Crystal, Case, Method, Remark, Result
clean (111) surface of rhodium, "band of the umbrella of CH3 bonded to N (2 modes per cell) at the reacting site before the step NMe2* + H* → HNMe2 (earlier: HNMe2 dissociates at a bond to H), in-plane cell area of 1.0 nm²", rev-vdW-DF2, not checked against measurements, infrared intensity per cell for polarization perpendicular to the surface 1.9 km/mol
In0.5Ga0.5P(001)(2×2)-H, "band of the antisymmetric deformation of CH3 bonded to Zn (2 modes per cell) at the reacting site after the step Zn(CH3)2(g) + H* → ZnCH3* + CH4(g) (at a surface P atom; with one H on each dimer), in-plane cell area of 1.3 nm²", r2SCAN+rVV10, the product may have lower forms, harmonic freq. (intensity-weighted avg.) 1436 cm^-1; harmonic frequency of the deuterated isotopologue (D replacing H) 1039 cm^-1